First-principles data

According to r²SCAN+rVV10, a cubic-derived (Fm-3m) ZrO$_2$ (100) film with 4 layers of metal ions and vacuum on both sides (adsorbate-free) (remark: not checked against measurements; the film left that phase as it relaxed, and what it became depends on the search) has a mean bond length of O bound to 2 cations (at the surface) of 2.03 Å, a mean Bader charge of O bound to 2 cations (at the surface) of -1.27 e, a mean bond length of O bound to 4 cations (at the surface) of 2.26 Å and a mean Bader charge of O bound to 4 cations (at the surface) of -1.34 e.